Simulation summary

When Ta2P3 (space group P-6m2) is calculated with optPBE-vdW, the bulk modulus B_0 is 141 GPa.